We ran HSE06 on r²SCAN geometries on an O atom (bonded to 3 Ga at 1.88 to 1.90 Å) (the 2nd highest in coupling of 3 such) in non-crystalline Ga2O3 (quenched sample no. 1, free of defects) (remark: such values missed their lab check; a learned potential made the glass) and found that its quadrupole coupling C_Q of ¹⁷O is 6.16 MHz.
When the reaction Ru(C6H6)(chd·H)* + H2 → RuH(C6H6)(chd·H)* + H* (with that H on an atom that held the fragment) on methylated amorphous SiO2 (a model of SiOCH), with 2.8 Si-CH3 and 1.4 OH per nm², carrying the product of O-H* + Ru(C6H6)(chd) → O-Ru(C6H6)(chd·H)* (A = 1.45 nm² per cell) is calculated with r²SCAN+rVV10 (remark: a product has no bond to the surface, and might desorb; one patch of a glass that a learned potential made; other bonds change too; the slab may have a lower form), the length of the new H-O bond in the product is 0.98 Å and the length of the new Ru-H bond in the product is 1.59 Å.
When interstitial H in amorphous In-Ga oxide (In:Ga = 1:5) (charge +1, as a hydroxyl whose O is bonded to Ga at 1.86 Å, In at 2.25 Å, with the next O 1.76 Å from H) is calculated with DFT (r2SCAN) (remark: a learned potential made the glass; this method's wavenumbers just missed their lab check), the harmonic O-H stretch wavenumber is 3370 cm-1, the O-H bond length is 0.982 Å and the Bader charge of H is 0.62 e.
We ran HSE06-D3(BJ)//r²SCAN+rVV10 on the reaction imidazole → N2C3H3* + H* (by N-H scission, opening one of the surface's Si-N bonds) on amorphous Si3N4 with 4.3 NH2 and 4.3 NH per nm² (1.16 nm² cell) (remark: r2SCAN+rVV10 missed its lab check on barriers; its edge-sharing tetrahedra may be unusually reactive; one patch of a glass that a learned potential made; the slab has a lower form) and found that its activation barrier (from the adsorbed state) is 1.16 eV and its transition-state energy (relative to the separated reactants) is 0.13 eV.
We ran PBEsol on HSE06 geometries on the nitrogen-hydrogen pair (N_{O}–H_{i}) in rutile tin dioxide (space group P42/mnm) (charge +1, spin 1/2, about Cs symmetry, nucleus: O with 3 Sn at 2.06 to 2.07 Å, 2.93 Å from the atom with the most spin, mean of 2 alike) (remark: a lower, rearranged state exists) and found that its isotropic ¹⁷O hyperfine coupling a is -0.09 MHz, its axial ¹⁷O hyperfine coupling b (A∥ = a + 2b) is -2.83 MHz, its quadrupole coupling eQVzz/h of ¹⁷O is 6.18 MHz and its net spin on the atom (in its Voronoi cell) is 0.014 electrons.
When the capture of a free electron by vapor-phase V(SH)2 with dissociation to V(SH)⁻ + SH is calculated with ωB97M-V//ωB97X-D3(BJ) (remark: not checked against measurements), the thermochemical threshold energy at 0 K is 2.40 eV.
When magnesium- and tantalum-codoped wurtzite GaN, with 33.3% and 16.7% of cation sites occupied, respectively (fully relaxed, one Ga24Mg16Ta8N48 SQS, lowest unconstrained polarization switching pathway found for 48 f.u.) is calculated with r²SCAN+rVV10, the volume per cation site (at the transition state) is 24.80 Å³, the c/a ratio (at the transition state) is 1.569 and the calculated band gap (at the transition state) is 1.95 eV.
When an N atom (in C2H6N; bonded to 2 C, and to 2 In of the surface) of the adsorbed product of the step SiMe3(NMe2) → SiMe3* + NMe2* on uncovered (111) face of In2O3 in its bixbyite form (surface concentration Γ = 0.56 nm⁻²) is calculated with r²SCAN ΔSCF on r²SCAN+rVV10 geometries (remark: not checked against measurements; the product may have lower forms), the core-level N 1s binding-energy shift (relative to N bonded to 2 C and Si in gaseous SiMe3(NMe2)) is -0.84 eV, the initial-state part of the N 1s shift (relative to N bonded to 2 C and Si in gaseous SiMe3(NMe2)) is 1.15 eV and the final-state (screening) part of the N 1s shift (relative to N bonded to 2 C and Si in gaseous SiMe3(NMe2)) is -1.99 eV.
When Ba3CrN3 (space group P63/m) (r2SCAN structure) is calculated with r²SCAN + Boltzmann transport with a constant mean free path (remark: not checked against measurements; the structure isn't fully relaxed), the transverse orbital magnetoresistance Δρ/ρ (averaged over three axes, with field times mean free path at 100 T nm) is 0.58 %, the transverse orbital magnetoresistance Δρ/ρ (averaged over three axes, with field times mean free path at 1000 T nm) is 45 %, the longitudinal orbital magnetoresistance Δρ/ρ (averaged over three axes, with field times mean free path at 100 T nm) is 0.38 % and the longitudinal orbital magnetoresistance Δρ/ρ (averaged over three axes, with field times mean free path at 1000 T nm) is 24 %.
When the reaction [C6H17N2Si]* + HfCl4 → Cl* + [C6H17N2Si]HfCl3* at a full inhibitor layer of bis(dimethylamino)dimethylsilane (bound by SiMe2(NMe2)2 → SiC6H17N2* + ½ H2; 0.7 per nm²) on bare (0001) face of cobalt (A = 1.47 nm² per cell) is calculated with optB88-vdW//r²SCAN+rVV10 (remark: not checked against measurements; from a constrained structure, not a true saddle), the transition-state energy (relative to the separated reactants) is -0.42 eV and the activation barrier (from the adsorbed state) is 1.68 eV.
When V-doped 2H-MoS2 (P63/mmc) with 4.17% of Mo sites substituted (7.7×10²⁰ cm⁻³) (neutral dopants periodically arranged in the layered bulk, cell fixed to the undoped r2SCAN+rVV10 one, spin-orbit interaction omitted) is calculated with LAK on r²SCAN+rVV10 geometries (remark: not checked against measurements), the energy of the conduction valley at K relative to the band edge (undoped host) is 0.039 eV and the change on doping in the energy of the conduction valley at K relative to the band edge is -0.019 eV.
We ran r²SCAN+rVV10 on a Pca2_1 HfO2 (110) slab in vacuum (16 cation layers) (polar c axis, bare surfaces) (remark: not checked against measurements) and found that its effective coordination number in cation layer 1 (counted from the surface, mean of both faces) is 5.3, its effective coordination number in cation layer 2 (counted from the surface, mean of both faces) is 6.7, its effective coordination number in cation layer 3 (counted from the surface, mean of both faces) is 6.9, its effective coordination number in cation layer 4 (counted from the surface, mean of both faces) is 6.8, its effective coordination number in cation layer 5 (counted from the surface, mean of both faces) is 6.8 and its effective coordination number in cation layer 6 (counted from the surface, mean of both faces) is 6.8.